Relaxed structures from a DFT study of interstitial O near the interface of amorphous ZrO2 on amorphous Al2O3

They can include metastable forms and reference structures, such as a clean host or a free molecule. Learned potentials proposed many of the starting structures, and made any amorphous part.

A periodic cell (Al52O159Zr40, charge -2), relaxed in r2SCAN:
251
Lattice="11 0 0 0 11 0 0 0 23.5601" pbc="T T T"
O 2.569 2.59 0.038
O 6.58 2.569 0.006
O 0.77 4.534 0.145
Zr 0.051 6.572 0.135
Al 3.361 7.143 0.07
Zr 4.588 2.118 0.321
Zr 1.076 9.456 0.43
O 9.628 3.113 0.496
O 7.091 7.232 0.489
O 2.251 0.1 0.647
Zr 8.171 1.77 0.841
O 3.555 5.52 0.793
O 10.034 8.281 1.018
Zr 8.007 8.903 1.04
Zr 4.445 9.964 1.142
O 8.591 10.91 1.432
O 1.484 7.609 1.466
O 4.344 7.784 1.498
O 7.426 4.95 1.565
O 0.706 1.869 1.734
O 6.302 9.805 1.795
Zr 5.304 5.703 1.939
O 4.34 0.989 2.042
O 4.963 3.636 2.024
Zr 0.022 3.808 2.13
O 10.187 5.843 2.113
O 0.629 9.879 2.403
O 7.002 1.594 2.643
Zr 2.047 0.592 2.793
O 3.224 9.816 2.803
Zr 10.635 8.059 3.009
O 1.632 4.285 3.095
O 8.489 8.9 3.108
Zr 8.315 5.323 3.342
Zr 2.942 7.867 3.306
O 6.654 6.664 3.377
O 9.498 3.581 3.548
O 3.961 6.112 3.477
Zr 7.44 10.737 3.476
Zr 5.18 2.33 3.558
O 1.192 7.04 4.021
O 3.273 1.597 4.135
O 9.1 0.722 4.181
O 6.954 3.918 4.203
O 9.386 6.935 4.386
O 0.989 0.734 4.521
O 6.03 9.512 4.458
Zr 2.694 4.905 4.64
O 4.43 3.839 4.736
Zr 7.46 7.902 4.866
O 10.883 8.966 4.948
Zr 8.345 2.485 4.99
O 6.502 1.41 5.173
O 3.41 8.316 5.228
Zr 10.404 10.825 5.516
O 8.428 9.695 5.613
O 1.807 3.351 5.685
O 7.507 5.97 5.739
Zr 2.37 1.376 6.009
Zr 5.853 4.695 6.002
Zr 10.976 7.12 5.973
O 1.641 5.864 6.177
Zr 4.784 9.412 6.152
O 4.188 0.378 6.264
O 10.019 1.948 6.281
O 10.208 5.191 6.31
O 4.189 5.853 6.491
O 7.712 3.454 6.694
O 6.511 8.282 6.667
O 1.341 10.825 6.802
O 4.863 3.206 7.216
Zr 0.733 4.115 7.235
Zr 5.779 1.381 7.449
O 1.092 8.048 7.435
Zr 8.491 5.266 7.54
Zr 7.835 9.652 7.571
O 9.943 10.428 7.561
O 7.803 0.779 7.682
Zr 2.902 6.876 7.677
O 9.307 7.361 7.661
O 1.523 2.302 7.944
O 5.836 10.327 7.934
O 6.434 5.24 8.015
O 3.759 8.721 7.99
Zr 9.573 1.595 8.256
O 9.997 3.735 8.426
Zr 0.754 9.835 8.448
O 1.542 5.449 8.559
O 3.932 0.97 8.825
Zr 5.098 4.158 9.056
O 6.152 2.359 9.273
O 4.1 6.032 9.438
O 10.993 0.7 9.538
O 8.427 9.325 9.506
Zr 4.307 10.05 9.543
O 8.605 5.588 9.575
Zr 2.247 1.754 9.787
O 3.204 3.626 9.793
O 2.184 10.404 9.843
Zr 9.476 7.455 9.883
O 0.079 8.688 10.049
O 8.953 2.174 10.128
O 5.802 8.496 10.15
O 2.309 7.41 10.3
Zr 2.122 5.335 10.506
O 0.818 3.705 10.632
Zr 9.622 4.061 10.61
O 5.817 10.952 10.682
O 5.601 4.016 11.108
O 10.677 6.063 11.073
Zr 4.486 7.274 11.07
Zr 5.668 1.872 11.239
Zr 7.288 9.627 11.173
Zr 10.161 0.866 11.479
O 3.729 1.565 11.453
O 3.696 9.123 11.462
O 8.466 7.844 11.572
Zr 1.568 8.962 11.573
O 1.294 1.44 11.76
O 8.171 0.391 11.929
O 8.259 4.45 12.122
O 3.267 5.908 12.202
O 6.191 6.578 12.173
O 10.191 2.746 12.286
Al 6.546 4.853 12.266
O 10.913 10.1 12.282
Al 0.899 3.177 12.363
Al 10.796 6.283 12.848
Al 2.748 1.226 12.919
O 1.142 7.46 13.019
O 6.408 2.047 13.085
Al 7.578 7.347 13.095
O 7.007 9.099 13.139
O 0.721 4.798 13.187
O 2.087 10.45 13.344
O 2.237 2.907 13.535
Al 8.06 1.332 13.557
O 9.135 6.319 13.658
O 9.801 0.744 13.845
Al 2.755 6.573 13.806
O 4.195 0.623 13.878
O 6.675 4.727 14.018
Al 0.308 10.671 14.037
Al 8.438 4.564 14.123
O 3.52 8.182 14.116
Al 3.523 9.984 14.39
O 8.64 2.829 14.456
O 4.397 5.922 14.64
O 7.09 0.384 14.746
Al 5.568 1.38 14.681
Al 6.886 9.622 14.831
Al 1.544 4.051 14.855
O 6.794 7.374 14.891
O 0.863 1.189 15.033
Al 10.226 2.128 15.06
Al 4.899 7.576 15.17
Al 5.452 4.705 15.27
O 1.965 5.795 15.259
O 5.225 2.965 15.43
O 5.175 9.479 15.356
O 10.818 9.643 15.383
O 10.822 3.842 15.452
O 8.261 9.159 15.841
O 8.433 5.236 15.944
O 2.923 10.641 15.934
Al 8.224 7.302 16.081
Al 2.174 1.267 16.228
O 2.347 3.124 16.186
O 10.001 7.088 16.366
O 9.678 1.245 16.497
Al 9.331 10.444 16.512
Al 10.216 5.176 16.603
O 5.208 0.815 16.675
Al 0.064 8.471 16.689
O 4.344 7.464 16.843
O 5.879 4.975 17.018
Al 2.19 6.208 17.013
Al 4.354 10.272 17.041
Al 5.495 2.464 17.138
O 1.629 7.907 17.345
O 7.234 2.838 17.432
Al 7.629 4.65 17.486
O 0.658 5.492 17.55
O 8.012 0.018 17.743
Al 8.524 1.696 17.726
O 7.374 7.174 17.66
O 10.36 9.739 17.801
O 2.511 1.463 17.935
Al 2.595 3.317 17.989
Al 5.636 7.667 17.988
O 9.506 4.34 18.077
O 3.154 5.175 18.067
O 5.636 9.45 18.097
O 4.441 3.146 18.321
O 3.084 10.048 18.401
Al 4.86 4.937 18.614
Al 2.186 8.646 18.876
Al 7.035 10.17 18.882
O 1.123 3.503 19.087
Al 0.108 5.015 19.226
O 7.543 5.082 19.243
O 9.062 2.062 19.329
O 5.322 6.595 19.32
Al 7.99 6.914 19.428
Al 10.723 10.396 19.417
Al 2.708 0.498 19.48
O 9.72 6.802 19.603
O 7.762 8.803 19.664
O 0.888 0.637 19.776
Al 8.717 3.819 19.821
O 0.694 8.98 19.799
O 6.733 0.313 20.226
O 1.065 6.245 20.158
O 3.031 7.875 20.201
Al 1.016 2.333 20.411
O 5.097 4.444 20.397
O 2.778 2.054 20.46
O 9.454 10.783 20.547
Al 10.958 7.56 20.558
Al 8.195 1.287 20.727
O 10.199 4.22 20.728
O 3.675 10.59 20.793
O 7.689 3.009 21.048
Al 3.877 3.272 21.07
Al 5.71 6.028 21.132
Al 2.581 6.283 21.072
O 7.24 6.964 21.111
Al 5.269 0.193 21.393
O 5.157 1.986 21.444
O 2.584 4.515 21.398
Al 7.242 8.675 21.357
Al 3.922 8.846 21.412
O 5.638 9.304 21.581
Al 6.242 3.403 21.977
O 4.32 6.875 21.984
O 0.387 2.376 22.094
O 10.945 8.089 22.257
Al 9.501 10.603 22.291
O 6.575 5.064 22.449
O 8.467 1.003 22.489
Al 10.38 3.867 22.546
O 8.331 9.312 22.577
O 1.92 6.566 22.716
O 4.457 3.814 22.753
O 9.448 5.511 22.942
O 3.131 8.922 23.104
O 0.012 10.941 23.093
O 5.022 0.203 23.203
Al 2.668 4.385 23.233
Al 1.129 1.474 23.542
Al 7.773 5.698 23.509

A periodic cell (Al52O159Zr40, charge -2), relaxed in r2SCAN:
251
Lattice="11 0 0 0 11 0 0 0 23.5601" pbc="T T T"
O 0.704 4.505 0.124
Zr 0.01 6.558 0.137
Al 3.256 7.096 0.074
Zr 1.122 9.448 0.39
Zr 4.639 2.375 0.465
O 9.644 3.108 0.525
O 3.713 5.37 0.523
O 2.337 0.139 0.572
O 7.101 7.255 0.583
Zr 8.156 1.806 0.831
Zr 4.514 9.979 0.946
O 10.113 8.3 1.052
Zr 8.052 8.945 1.059
O 1.665 7.497 1.27
O 4.385 7.744 1.373
O 8.604 10.947 1.46
O 7.464 4.982 1.6
O 0.881 1.927 1.668
O 6.311 9.828 1.755
Zr 5.37 5.832 1.869
O 4.299 1.167 2.006
O 5.044 3.726 2.043
Zr 0.024 3.8 2.147
O 10.243 5.866 2.111
O 0.851 9.739 2.429
O 6.953 1.614 2.578
O 3.416 9.871 2.646
Zr 2.159 0.595 2.759
O 1.639 4.306 3.071
Zr 10.652 8.005 3.055
O 8.502 8.918 3.114
Zr 2.959 7.949 3.204
Zr 8.287 5.311 3.41
O 3.929 6.165 3.354
O 6.637 6.672 3.397
Zr 7.421 10.783 3.462
Zr 5.209 2.393 3.612
O 9.504 3.576 3.555
O 1.262 7.024 3.923
O 9.104 0.712 4.183
O 3.341 1.585 4.155
O 6.96 3.898 4.243
O 9.392 6.926 4.393
O 1.03 0.722 4.464
O 6.069 9.533 4.456
Zr 2.67 5.016 4.603
O 4.416 3.931 4.71
Zr 7.472 7.934 4.874
Zr 8.374 2.473 5.025
O 10.912 8.933 4.961
O 6.528 1.386 5.105
O 3.425 8.444 5.095
Zr 10.445 10.816 5.507
O 1.847 3.392 5.643
O 8.483 9.662 5.635
O 7.523 5.959 5.721
Zr 2.371 1.393 5.995
Zr 5.812 4.764 6.024
Zr 10.922 7.131 6.067
Zr 4.78 9.426 6.145
O 1.623 5.912 6.183
O 4.193 0.391 6.283
O 10.068 1.939 6.26
O 10.21 5.149 6.268
O 4.18 5.949 6.455
O 7.749 3.422 6.725
O 6.523 8.296 6.663
O 1.333 10.833 6.774
O 4.889 3.228 7.21
Zr 0.754 4.108 7.205
Zr 5.763 1.387 7.499
Zr 8.509 5.214 7.526
O 1.114 8.078 7.456
O 7.807 0.795 7.644
O 9.394 7.306 7.622
Zr 7.84 9.686 7.572
O 9.955 10.444 7.56
Zr 2.879 6.893 7.741
O 1.567 2.303 7.906
O 5.852 10.331 7.949
O 6.435 5.246 8.002
O 3.774 8.733 7.958
Zr 9.588 1.602 8.245
O 10.029 3.723 8.411
Zr 0.768 9.865 8.468
O 1.526 5.435 8.551
O 3.967 0.967 8.832
Zr 5.125 4.152 9.091
O 6.165 2.347 9.301
O 4.135 6.02 9.43
O 0.019 0.718 9.518
O 8.611 5.569 9.544
O 8.442 9.279 9.48
Zr 4.327 10.039 9.553
Zr 2.258 1.768 9.789
O 3.215 3.638 9.751
O 2.211 10.417 9.833
Zr 9.51 7.419 9.882
O 0.099 8.681 10.037
O 8.952 2.16 10.097
O 5.825 8.478 10.148
O 2.339 7.403 10.217
Zr 2.123 5.325 10.497
O 0.843 3.683 10.63
Zr 9.608 4.039 10.616
O 5.822 10.923 10.719
O 5.591 4.003 11.134
O 10.685 6.018 11.054
Zr 4.518 7.249 11.073
Zr 7.321 9.598 11.169
Zr 5.688 1.85 11.285
O 3.731 1.607 11.428
O 3.71 9.094 11.444
Zr 10.181 0.844 11.479
O 8.501 7.779 11.549
Zr 1.584 8.944 11.587
O 1.309 1.429 11.733
O 8.177 0.394 11.899
O 8.247 4.432 12.11
O 3.265 5.889 12.168
O 6.207 6.551 12.195
O 10.954 10.096 12.248
O 10.182 2.729 12.253
Al 6.538 4.81 12.325
Al 0.892 3.144 12.362
Al 10.791 6.244 12.835
Al 2.779 1.213 12.905
O 1.141 7.41 12.923
O 6.436 2.112 13.102
Al 7.624 7.299 13.111
O 7.15 9.064 13.118
O 0.712 4.762 13.19
O 2.123 10.489 13.349
Al 8.089 1.336 13.536
O 2.179 2.842 13.572
O 9.16 6.257 13.675
O 4.245 0.661 13.829
O 9.843 0.738 13.822
Al 2.751 6.556 13.777
O 6.679 4.685 14.078
O 3.44 8.164 14.091
Al 0.335 10.632 14.058
Al 8.443 4.544 14.205
Al 3.584 9.999 14.414
O 8.658 2.809 14.462
O 4.415 5.895 14.583
O 7.134 0.384 14.68
Al 5.583 1.435 14.74
Al 1.492 4.071 14.845
Al 6.903 9.643 14.773
O 6.858 7.326 14.886
Al 10.188 2.074 15.136
Al 4.876 7.571 15.102
O 5.211 9.38 15.115
O 0.78 1.133 15.182
O 1.96 5.808 15.223
O 0.039 9.375 15.177
Al 5.422 4.674 15.326
O 10.789 3.828 15.487
O 5.182 2.977 15.635
O 8.225 9.205 15.893
O 2.989 10.707 15.949
O 8.436 5.17 16.033
Al 8.193 7.345 16.14
Al 2.188 1.302 16.206
O 2.32 3.172 16.161
O 5.308 0.755 16.391
O 9.95 7.082 16.445
O 9.461 1.232 16.546
Al 10.235 5.198 16.646
Al 0.036 8.495 16.631
O 4.241 7.348 16.774
Al 8.988 10.495 16.793
Al 2.297 6.311 16.949
O 5.854 5.093 17.058
Al 4.297 10.558 17.253
O 1.575 7.925 17.364
Al 5.367 2.137 17.491
Al 7.541 4.687 17.529
O 0.758 5.47 17.508
O 7.094 2.884 17.65
O 7.315 7.252 17.683
O 10.311 9.806 17.74
Al 8.41 1.765 17.833
O 2.66 1.545 17.876
Al 2.581 3.411 17.916
Al 5.55 7.693 17.912
O 5.519 9.418 17.904
O 7.798 0.118 17.986
O 3.175 5.231 18.067
O 9.649 4.39 18.184
O 2.977 10.063 18.424
O 4.381 3.264 18.596
Al 4.891 5.059 18.598
O 5.005 0.722 18.76
Al 2.113 8.674 18.875
Al 6.491 10.462 19.002
O 1.242 3.484 19.138
Al 0.233 4.947 19.178
O 7.62 5.19 19.251
O 5.294 6.675 19.336
Al 3.001 0.539 19.425
O 9.104 2.126 19.371
Al 10.752 10.44 19.375
Al 7.841 7.094 19.471
O 0.966 0.639 19.663
O 9.536 7.175 19.742
O 7.251 8.963 19.734
Al 8.82 3.931 19.812
O 0.656 9.012 19.808
O 1.028 6.269 20.13
O 3.004 7.937 20.191
Al 1.096 2.231 20.385
O 5.357 4.503 20.449
O 2.838 1.98 20.504
Al 4.001 3.268 20.539
O 9.506 10.821 20.55
O 6.764 0.406 20.604
Al 10.933 7.614 20.582
O 10.286 4.301 20.749
Al 8.302 1.319 20.784
O 3.779 10.587 20.876
Al 2.615 6.325 20.968
O 7.879 3.123 21.133
Al 5.67 6.133 21.191
O 7.191 7.032 21.236
O 2.941 4.545 21.293
Al 5.232 0.402 21.541
Al 7.127 8.788 21.469
Al 3.93 8.86 21.455
O 5.053 2.328 21.648
Al 6.387 3.523 21.873
O 4.26 6.954 21.947
O 0.459 2.395 22.069
O 5.57 9.336 22.065
O 0.065 8.099 22.308
Al 9.567 10.615 22.29
O 8.595 1.057 22.535
Al 10.338 3.839 22.53
O 6.322 5.121 22.644
O 1.903 6.338 22.632
O 8.39 9.329 22.594
O 9.382 5.507 22.945
Al 2.456 4.538 23.072
O 3.03 8.894 23.071
O 0.083 10.951 23.084
O 5.116 0.488 23.301
O 2.739 2.779 23.425
Al 1.277 1.518 23.485
O 6.62 2.745 23.526
Al 7.726 5.731 23.529

A periodic cell (Al52O159Zr40, charge -2), relaxed in r2SCAN:
251
Lattice="11 0 0 0 11 0 0 0 23.5601" pbc="T T T"
O 0.709 4.616 0.172
Zr 10.945 6.65 0.334
Zr 4.623 2.281 0.413
O 6.721 7.178 0.523
O 2.255 0.059 0.625
O 9.599 3.109 0.607
O 3.805 5.427 0.578
Zr 8.116 1.784 0.826
O 8.674 10.819 0.977
Zr 7.755 8.885 1.057
Zr 4.317 10.064 1.104
O 9.504 7.885 1.242
O 1.037 8.161 1.318
O 7.447 5.022 1.576
O 4.223 7.802 1.554
O 0.856 1.929 1.674
Zr 5.394 5.815 1.945
O 6.176 9.923 1.873
O 4.262 1.1 1.98
O 5.024 3.672 2.026
O 10.215 5.635 2.124
Zr 0.037 3.768 2.228
O 6.945 1.527 2.553
Zr 1.977 0.619 2.857
O 3.167 9.892 2.856
Zr 10.599 8.454 2.988
O 1.685 4.32 3.128
O 8.381 9.117 3.139
O 0.35 10.293 3.108
Zr 8.405 5.372 3.331
O 6.701 6.736 3.38
O 3.986 6.16 3.479
Zr 3.01 7.974 3.458
Zr 5.205 2.341 3.551
O 9.549 3.603 3.64
Zr 7.288 10.768 3.669
O 1.177 7.32 3.885
O 9.061 0.799 4.083
O 3.399 1.502 4.191
O 7.002 3.925 4.181
O 9.395 7.029 4.285
O 5.915 9.441 4.511
O 1.022 1.189 4.598
Zr 2.792 4.919 4.646
O 4.501 3.838 4.719
Zr 7.492 7.935 4.878
Zr 8.387 2.519 4.999
O 6.525 1.38 5.127
O 10.705 8.972 5.167
Zr 10.535 10.955 5.289
O 3.433 8.26 5.417
O 8.285 9.871 5.566
O 7.577 5.979 5.7
O 1.989 3.416 5.785
Zr 10.94 7.143 5.949
Zr 5.926 4.696 5.971
Zr 2.485 1.431 6.072
O 1.642 5.931 6.061
O 10.021 1.973 6.239
O 10.223 5.159 6.256
Zr 4.85 9.419 6.289
O 4.271 0.387 6.4
O 4.209 5.809 6.465
O 7.682 3.458 6.7
O 6.598 8.296 6.723
O 1.448 10.812 6.682
O 4.899 3.217 7.203
Zr 0.768 4.146 7.207
O 1.131 8.061 7.411
Zr 5.855 1.428 7.498
Zr 8.536 5.259 7.53
O 10.022 10.492 7.473
Zr 2.927 6.923 7.571
O 9.39 7.329 7.618
Zr 7.924 9.727 7.554
O 7.866 0.829 7.714
O 1.509 2.276 7.966
O 6.473 5.304 7.969
O 5.924 10.347 8.005
O 3.819 8.722 8.063
Zr 9.683 1.585 8.23
O 10.043 3.744 8.408
Zr 0.81 9.863 8.368
O 1.593 5.478 8.491
O 4.112 1.063 8.998
Zr 5.12 4.247 9.009
O 6.27 2.478 9.245
O 4.12 6.079 9.418
O 0.056 0.668 9.541
O 8.505 9.309 9.488
O 8.65 5.585 9.553
Zr 4.371 10.069 9.6
O 3.246 3.634 9.732
Zr 2.253 1.766 9.832
O 2.258 10.458 9.768
Zr 9.554 7.445 9.857
O 0.145 8.709 10.007
O 9.027 2.144 10.098
O 5.836 8.499 10.2
O 2.32 7.4 10.352
Zr 2.151 5.327 10.462
O 0.895 3.65 10.639
Zr 9.626 4.03 10.606
O 5.884 10.956 10.769
O 10.739 6.011 11.044
Zr 5.583 1.909 11.079
O 5.565 4.066 11.073
Zr 4.497 7.27 11.085
Zr 7.368 9.6 11.161
Zr 10.225 0.825 11.469
O 3.685 1.608 11.519
O 8.525 7.781 11.534
O 3.708 9.141 11.46
Zr 1.594 8.932 11.587
O 1.303 1.393 11.807
O 8.271 0.338 11.929
O 8.244 4.432 12.1
O 3.271 5.857 12.174
O 6.207 6.552 12.195
O 10.204 2.73 12.262
Al 6.527 4.814 12.278
O 10.971 10.066 12.313
Al 0.916 3.153 12.386
Al 10.816 6.236 12.828
O 6.469 2.079 12.905
Al 2.744 1.175 12.989
O 1.141 7.426 12.999
Al 7.633 7.304 13.079
O 7.162 9.071 13.121
O 0.73 4.761 13.213
Al 8.139 1.332 13.494
O 2.13 10.435 13.497
O 2.219 2.857 13.598
O 9.165 6.252 13.643
O 9.86 0.74 13.848
Al 2.753 6.521 13.784
O 4.241 0.613 13.887
O 6.642 4.558 14.034
Al 8.429 4.535 14.139
O 3.492 8.119 14.124
Al 0.333 10.633 14.091
Al 5.642 1.496 14.383
O 8.671 2.805 14.437
Al 3.635 9.956 14.54
O 4.418 5.799 14.581
O 7.058 0.447 14.688
O 6.842 7.231 14.826
Al 6.905 9.672 14.759
Al 1.543 4.04 14.887
O 0.867 1.144 15.139
Al 10.24 2.098 15.098
Al 4.931 7.492 15.096
O 5.261 9.34 15.177
Al 5.41 4.56 15.286
O 1.99 5.773 15.253
O 10.804 9.608 15.42
O 10.84 3.811 15.503
O 5.244 2.741 15.584
O 8.216 9.168 15.819
O 8.445 5.172 15.959
Al 8.169 7.32 16.073
O 3.146 10.771 16.09
O 2.377 3.113 16.221
Al 2.169 1.28 16.305
O 9.936 7.083 16.409
O 9.634 1.207 16.493
Al 10.247 5.198 16.618
Al 9.274 10.412 16.57
O 4.244 7.249 16.749
Al 0.019 8.458 16.74
O 5.829 4.836 17.026
Al 2.343 6.282 16.974
Al 5.54 2.402 17.373
O 1.592 7.908 17.379
O 7.281 2.848 17.513
Al 7.605 4.652 17.47
O 0.731 5.543 17.519
O 7.227 7.184 17.588
O 5.412 0.719 17.704
Al 3.977 10.653 17.704
Al 8.528 1.651 17.753
O 10.291 9.717 17.846
O 7.969 10.998 17.771
Al 5.463 7.683 17.941
O 2.614 1.433 18.013
Al 2.598 3.321 17.996
O 9.605 4.388 18.128
O 3.172 5.152 18.079
O 5.226 9.385 18.173
O 4.403 3.146 18.552
Al 4.873 4.958 18.625
O 2.544 10.091 18.609
Al 6.614 10.418 18.741
Al 1.906 8.567 19.003
O 1.192 3.545 19.093
Al 0.194 5.037 19.172
O 7.541 5.11 19.196
O 9.156 2.055 19.311
O 5.284 6.587 19.284
Al 7.853 7.016 19.363
O 7.443 8.928 19.518
Al 10.549 10.39 19.512
O 9.572 6.794 19.628
O 0.59 0.793 19.713
Al 8.801 3.864 19.746
Al 2.396 0.457 19.827
O 0.409 8.885 19.86
O 6.747 0.51 20.248
O 2.998 7.967 20.233
O 1.037 6.264 20.255
O 4.101 10.973 20.288
Al 0.754 2.449 20.444
O 5.181 4.442 20.434
Al 10.768 7.472 20.64
Al 8.302 1.273 20.702
O 2.527 2.064 20.651
Al 3.796 3.258 20.729
O 10.315 4.115 20.723
O 9.369 10.736 20.757
O 7.785 3.064 20.966
Al 5.7 6.075 21.089
Al 2.64 6.395 21.122
O 7.182 7.05 21.089
Al 7.083 8.802 21.241
Al 3.732 9.352 21.199
Al 5.371 0.407 21.409
O 2.08 10.221 21.381
O 2.804 4.59 21.466
O 5.511 9.464 21.554
O 4.992 2.301 21.661
Al 6.367 3.467 21.821
O 4.321 6.765 21.902
O 0.354 2.43 22.22
O 10.821 8.046 22.321
O 8.371 1.152 22.47
O 6.44 5.077 22.471
Al 10.313 3.896 22.64
O 8.126 9.261 22.589
Al 9.279 10.649 22.631
O 9.358 5.519 22.936
O 1.983 6.637 22.855
O 3.414 8.93 23.052
Zr 1.307 9.483 23.055
O 10.976 10.966 23.13
O 5.022 0.364 23.2
Al 2.461 4.595 23.237
Al 1.204 1.473 23.52
O 6.579 2.746 23.513
O 2.732 2.812 23.516
Al 7.679 5.762 23.498
Al 3.636 7.154 23.505
